Ge3N4 (I-43d) by PET-MAD-S 1.6 (machine-learned potential) => total energy with respect to the P63/m structure 61.24 meV/atom
beta-Si3N4 (P63/m), started as P63 by PBEsol+D3 => total energy with respect to the P63/m structure 0.00 meV/atom
SiP<sub>2</sub>O<sub>7</sub> (P6<sub>3</sub>/m, #176), initial structure: P63 by SCAN (remark: doubtful: it includes the strain energy of another functional's geometry) => total energy with respect to the P63/m structure -1.21 meV/atom
beta-Sn<sub>3</sub>N<sub>4</sub>, initial structure: P63 by r²SCAN => total energy with respect to the P63/m structure -0.03 meV/atom
Sn<sub>3</sub>As<sub>4</sub> (I-43d, #220) by rev-vdW-DF2 => total energy with respect to the P63/m structure -69.00 meV/atom